| Formula | Space group | experiment | Theory | Remark | Mean clamped-ion dielectric constant | n_avg (long-wavelength limit, mean over directions) |
|---|---|---|---|---|---|---|
| ordered Mg₀.₈Zn₀.₂Se | #87 | - | EV93 | - | 7.036 | 2.653 |
| In₂Ga₂Se₃S | #6 | - | HLE16 | doubtful | 5.950 | 2.439 |
| NaYBi₂O₆ | #146 | - | AK13 | - | 5.701 | 2.388 |
| wurtzite BP | #186 | BP (F-43m): electronic permittivity = 7.8 (300 K), refractive index = 3 (at 632.8 nm, 298 K, Brewster angle) | r2SCAN+D3(BJ) | - | 8.674 | 2.945 |